First-principles data

We ran ωB97M-V/SMD//B3LYP-D4 with 12 explicit outer waters and a learned potential's vibrations on the aqueous conversion of [Zr(NO3)(OH)3(H2O)2] (octahedral, singlet, ligand bound by 1 O) to [Zr(NO3)(OH)3(H2O)3] (capped trigonal prismatic, singlet, ligand bound by 1 O) (balanced by liquid water; ligand, in any protonation state: nitrate) (remark: not checked against measurements; unsure by about 10 kJ/mol) and found that its standard Gibbs energy change (ΔG°, 25 °C) is 12.0 kJ mol⁻¹.